cristobalite-type BAsO4 (space group I-4), +1.5% biaxial strain in the (001) plane; HSE06; theoretical energy band gap 6.69 eV
ordered Sc0.75Al0.25N (space group #139); PBEsol; theoretical energy band gap 0.25 eV
ordered ZnSe0.5Te0.5 (space group #160); PBE0@PBE; theoretical energy band gap 2.15 eV [experiment: ZnSe0.5Te0.5 (alloy, F-43m): band gap 2.3 eV]
ZrSiC2 (space group #156), biaxial ε_∥ = -4.5%, (0001) plane; r2SCAN; theoretical energy band gap 0.29 eV
BaHgO2 (space group #166), biaxial ε_∥ = -1.5%, (0001) plane; PW91; theoretical energy band gap 2.40 eV
SrBi2O6 (space group P-31m); PBEsol; theoretical energy band gap 1.26 eV [experiment: optical gap 2.0 eV (diffuse reflectance)]
zinc-blende cadmium selenide, +1% equibiaxial strain in (001), other strain components zero; PBE; theoretical energy band gap 0.55 eV [experiment: unstrained CdSe (zincblende, F-43m): band gap 1.67 eV]
RhPtNiAl3 (space group P4mm); PW91; theoretical energy band gap 0.00 eV